DFT results

| Formula | Space group | Case | Functional | Remark | Result |
|---|---|---|---|---|---|
| CoAg | R-3m | (11-20) surface, 5.4 Å film | PBE | - | DOS within ~0.2 eV of EF 1.250 states/eV per atom; spin polarization P close to the Fermi level -72.03 %; maximum site-projected spin moment 1.891 Bohr magnetons |
| Mo2P2O | R-3m | (0001) slab, 12.4 Å slab | LDA | - | DOS within ~0.2 eV of EF 0.783 states/eV per atom |
| ZrTi2CN2 | I4mm | (110) slab, 6.5 Å slab | LDA | doubtful | DOS within ~0.2 eV of EF 0.300 states/eV per atom |
| Mo4Ta | - | (0001)-cut slab, roughly 14 Å in thickness, a {111} face of the cubic parent, outermost molybdenum substituted with tungsten | LDA | - | DOS within ~0.2 eV of EF 0.710 states/eV per atom |
| rock-salt indium nitride | Fm-3m | (110) slab, 21.4 Å slab | PBEsol | - | DOS within ~0.2 eV of EF 0.092 states/eV per atom |
| CuYAs2 | P4/nmm | - | vdW-DF | - | DOS within ~0.2 eV of EF 0.236 states/eV per atom |
| hexagonal molybdenum phosphide | - | (11-20) slab, 9.7 Å slab | PBE | - | DOS within ~0.2 eV of EF 0.911 states/eV per atom |
| Al6NiRu | P-6m2 | - | LDA | - | DOS within ~0.2 eV of EF 0.347 states/eV per atom; G_VRH 44.94 GPa; VRH-averaged elastic modulus E 121.8 GPa; C11 207.8 GPa; C12 167.6 GPa; C13 53.42 GPa |
| ordered Zr0.5Ti0.5Ge0.5Si1.5 | C2 | (100) slab, 6.5 Å slab | PBE | - | DOS within ~0.2 eV of EF 0.566 states/eV per atom |
| cupric oxide | P4_2/mmc | (101) slab, 7.7 Å slab | PBEsol | - | DOS within ~0.2 eV of EF 0.697 states/eV per atom |
| NiPdGe2 | P2_1/m | (010) slab, 5.3 Å slab | PBE | - | DOS within ~0.2 eV of EF 0.441 states/eV per atom |
| NiRuGeSi | P2_1/m | (001) slab, 12.9 Å slab | PBE | - | DOS within ~0.2 eV of EF 0.359 states/eV per atom |